Computed values

Q: What does r²SCAN molecular dynamics give for the recoil ejection of H from the surface of Si0.5Ge0.5(100)-(2×1):H surface (initially one H per dimer atom) with HCl added at a coverage of 4.9 nm⁻² (kick along the outward normal to the H atom, which has 1 H-Ge bond to the surface and lies 1.98 Å below the highest atom, 1.22 nm² cell at 0 K, one trajectory after a recoil of 3.443 eV)?
A: The local magnetic moment in the atomic spheres of the H at 41.34 fs is 0.38 μB.

Q: What does r²SCAN molecular dynamics give for the recoil ejection of H from the surface of dimerized Ge(100) (2×1) with a single H chemisorbed on every dimer atom (kick 50° from the outward normal at a random open azimuth to the H atom, which has 1 H-Ge bond to the surface and is outermost, 1.28 nm² cell at 0 K, one trajectory after a recoil of 3.892 eV)?
A: The local magnetic moment in the atomic spheres of the H at 3.66 fs is 0.00 μB, the local magnetic moment in the atomic spheres of the H at 10.35 fs is 0.34 μB, the local magnetic moment in the atomic spheres of the H at 21.11 fs is 0.38 μB, the local magnetic moment in the atomic spheres of the H at 33.11 fs is 0.38 μB and the local magnetic moment in the atomic spheres of the H at 45.91 fs is 0.38 μB.